Simulation summary

* Si (Fd3̄m, cubic), interstitial Al in the core of the full 60° dislocation, Burgers vector 1/2⟨110⟩, line along ⟨110⟩, glide plane (111), core structure: glide set, with a 5/7 ring and its core atoms paired along the line, one defect per 15.4 Å of line: r2SCAN meta-GGA shortest bond length of Al at the dislocation core in the +1 charge state 2.74 Å, net atomic charge of Al at the dislocation core from Löwdin population analysis, charge state +1 0.26 e, distance of the lowest-energy site from the dislocation core centre, charge state +1 0.9 Å, excess Voronoi volume of its most stable site in the clean dislocation core, for charge state +1 6.4 %